First-principles data

A substitutional Ta impurity at the Ca site in Bi2In2Ca [P63/mmc, No. 194] (1-in-6 replacement) was studied in DFT (PBEsol), where its unit-cell edge length a equals 4.572 Å, its unit-cell parameter c equals 18.43 Å, its average bond length at the dopant site (6 nearest neighbors) equals 2.945 Å and its volumetric strain based on volume per atom equals -0.730 %. Within r2SCAN meta-GGA, a substitutional Sb impurity at the P site (site 3 of 4) in ordered InP0.5As0.5 [P3m1, No. 156] (1-in-12 replacement) is found to have a unit-cell edge length a of 4.257 Å, a unit-cell parameter c of 27.98 Å, an average bond length at the dopant site (4 nearest neighbors) of 2.782 Å and a volumetric strain based on volume per atom of 1.314 %. A substitutional Cl impurity at the S site (next to 1 Hf, 1 Sn and 1 Zr) in ordered Hf0.5Zr0.5SnS4 [C2/m, No. 12] (1-in-32 replacement) was studied in r2SCAN meta-GGA, where its unit-cell edge length a equals 12.89 Å, its cell length b equals 7.354 Å, its unit-cell parameter c equals 7.352 Å, its average bond length at the dopant site (3 nearest neighbors) equals 2.801 Å and its volumetric strain based on volume per atom equals 0.878 %. A substitutional Hf impurity at the Zr site (3-fold site) in WZrN2 [P-6, No. 174] (Hf doping level: 16.7%) was studied in r2SCAN meta-GGA, where its unit-cell edge length a equals 5.268 Å, its unit-cell parameter c equals 5.860 Å and its volumetric strain based on volume per atom equals -0.258 %.